Computed values

Formula & Case & Functional & Remark & Isotropic ¹⁴N hfcc [MHz] & Dipolar hyperfine coupling T of ¹⁴N (A∥ = A_iso + 2T) [MHz] \\
\hline
β-silicon nitride & pair made of Si-site Ge and an interstitial H atom (Ge(Si)–H(i)), charge 0, spin 1/2, about Cs symmetry, nucleus: N with 3 Si at 1.74 Å, 3.61 Å from the atom with the most spin & r2SCAN on HSE06 geometries & this charge is never the stable one; in a test radical the isotropic part was over 25% off the all-electron value & 2.24 & 1.09 \\